DFT results

Crystal; Space group; Case; Functional; Remark; Result; lab value
Ti2Pt3Zn; C2/m; (100) surface, 4.1 Å film; PBEsol; -; surface energy per unit area 2.02 J/m²; -
Nb5W3; P4/mmm; (110) surface, 6.8 Å film; r2SCAN; -; N(E) within ~0.2 eV of E_F 1.023 states/eV per atom; -
monoclinic Hf3VZn8; Cm; Al at the Zn position (Al(Zn)) (site 2 of 4), substituted fraction x = 1/24; PBEsol+DMFT; -; "largest paramagnetic-state d-shell local moment at long times 2.753 μ_B; largest instantaneous d-shell moment m_inst 3.126 μ_B"; -
monoclinic YNiZn3; P2_1/m; (001) face, 13.0 Å thick film; PBEsol; -; N(E) within ~0.2 eV of E_F 0.655 states/eV per atom; -
infinite-layer SrCuO2; P4/mmm; Ni substituting for Cu, 1 in 8; HSE06; doubtful; total spin moment m_s of the cell 1 μ_B; -
beta1-Cu3Al; Fm-3m; Ru substituting for Al, 1 in 8; LDA; -; substitutional energy 2.04 eV; -
alpha-B; R-3m; (10-11) face, 4.0 Å thick film; HSE06; -; calculated smallest direct gap 0.740 eV; B (amorphous): smallest direct gap 1.38 eV (film, from spectral dependence of imaginary permittivity, optical constants)
γ-TiAl; P4/mmm; -; PBEsol+DMFT; -; "largest paramagnetic-state d-shell local moment at long times 0.298 μ_B; largest instantaneous d-shell moment m_inst 1.659 μ_B"; -